{"compound": "clean (110) surface of tungsten", "system": "reaction C2H5S* → C2H4 + SH* at a full inhibitor layer of diethyl disulfide (bound by Et2S2 → 2 C2H5S*; 2.7 per nm²), surface cell area 1.48 nm²", "method": "rev-vdW-DF2//r2SCAN+rVV10", "remark": "r2SCAN+rVV10 missed its lab check on layers' densities and losses", "activation barrier [eV]": 1.38, "largest barrier from a minimum on the path itself [eV]": 2.08}
{"compound": "bare amorphous HfO2", "system": "reaction Hf(OtBu)4 → Hf(OtBu)3* + OtBu* (Hf(OtBu)4 = tetrakis(tert-butoxo)hafnium), 1.19 nm² cell", "method": "r2SCAN+rVV10", "remark": "this method missed its lab check on barriers; crowded by its periodic images; one patch of a glass that a learned potential made", "activation barrier (from the adsorbed state) [eV]": 0.47, "transition-state energy (relative to the separated reactants) [eV]": -3.25}